Calculated properties

Within r2SCAN+U, cubic K<sub>2</sub>FePuO<sub>6</sub> (Fm-3m) is found to have an energy above hull of 6 meV/atom, a density of 6.00 g/cm³ and a formation energy with spin-orbit coupling of -2.285 eV/atom.

cubic BaSr<sub>3</sub>Ni (Pm-3m) was studied in DFT-r2SCAN, where its nearest neighbours (Sr–Ni) equals 3.05 Å and its nearest neighbours (Ba–Sr) equals 4.31 Å.

monoclinic P<sub>4</sub>O<sub>3</sub>S<sub>6</sub> (P2<sub>1</sub>/m) was studied in r2SCAN+rVV10, where its mean electron mass equals 2.20 electron masses.

Within r2SCAN+rVV10, Y2AlSb (Amm2) is found to have a reflectance (450 nm) of 42 %, a reflectance (550 nm) of 37 %, a reflectance (633 nm) of 38 % and a reflectance (650 nm) of 38 %.

monoclinic HfTi<sub>3</sub>N<sub>2</sub> (C2/m) was studied in DFT-r2SCAN, where its permittivity at 633 nm (ε1) equals 2.7 and its permittivity at 633 nm (ε2) equals 19.

Within DFT-r2SCAN, Ca(PF6)F (P-1) is found to have a hole mass (along a) of 8.6 m_e.

Within r2SCAN+rVV10 shifted to the HSE06 gap, hexagonal CsGdTeSe (P6<sub>3</sub>mc) is found to have a computed onset above band gap of 0.44 eV, an onset of direct absorption at 10 per μm of 2.82 eV, a direct absorption at 589 nm of 0.12 per μm and an efficiency of an ideal solar cell 0.5 μm thick by direct absorption of 12.5 %.

triclinic FeTe<sub>6</sub>O<sub>13</sub> (P-1) was studied in r2SCAN+U, where its electrons per atom (filled shells, Fe 3d) equals 6.1, its band centre from the valence band top (filled shells, Fe 3d) equals -3.26 eV, its electrons per atom (filled shells, Te 5s) equals 1.4, its band centre from the valence band top (filled shells, Te 5s) equals -9.58 eV, its electrons per atom (filled shells, Te 5p) equals 1.9 and its band centre from the valence band top (filled shells, Te 5p) equals -5.73 eV.